First-principles data

HISS run on indium dangling bond with two As neighbours and one O neighbour plus an added Cl atom, near an Al₂O₃/InAs(001) (In-terminated) interface, within InAs at 0.5 Å from interface 2, formed by Al₂O₃ and the lower InAs(001) surface ending in a cation plane (remark: one site in one model; a nearby site is lower; a lower state of another sort isn't counted; the site was built around H, so may be tight; a lower structure may be missing; includes a wider rearrangement of the stack; not checked against measurements) finished: defect passivation energy with a reservoir of Cl₂ molecules and a mid-gap Fermi level in InAs (negative for an exothermic reaction) = -0.74 eV, reaction energy for defect + HCl → passivated defect + 1/2 H₂ (negative if exothermic), Fermi level at midgap of InAs = 0.28 eV
HSE06 run on O vacancy with added 2 Cl near the interface of SiO2 on Si(001) (model 2), located in Si, interface 1 at a distance of 0.8 Å (remark: one site in one model; includes a wider rearrangement of the stack; not checked against measurements) finished: passivation energy E_pass vs. molecular Cl₂ (E_F = E_v + E_g/2 of Si, exothermic if negative) = -2.57 eV, passivation reaction energy (negative if exothermic) from 2 HCl, releasing H2 (Fermi level at mid-gap of Si) = -0.61 eV
HSE06 run on As vacancy with added Cl near the interface of Al₂O₃ on cation-terminated In₀.₅Ga₀.₅As(001), 2.0 Å into In₀.₅Ga₀.₅As from interface 1 (cation-terminated top (001) face of In₀.₅Ga₀.₅As, in contact with Al₂O₃) (remark: one site in one model; includes a wider rearrangement of the stack; not checked against measurements) finished: defect passivation energy with a reservoir of Cl₂ molecules and a mid-gap Fermi level in In₀.₅Ga₀.₅As (negative for an exothermic reaction) = -2.00 eV, reaction energy for defect + HCl → passivated defect + 1/2 H₂ (negative if exothermic), Fermi level at midgap of In₀.₅Ga₀.₅As = -1.02 eV
HISS run on an O vacancy with added Cl near the interface of Al2O3 on Si(001), 0.2 Å into the amorphous Al2O3 from interface 1, the upper (001) face of Si against Al2O3 (remark: one site in one model; not checked against measurements) finished: passivation energy E_pass vs. molecular Cl₂ (E_F = E_v + E_g/2 of Si, exothermic if negative) = -0.46 eV, ΔE_pass (from HCl, 1/2 H₂ released, E_F at Si midgap, negative if exothermic) = 0.56 eV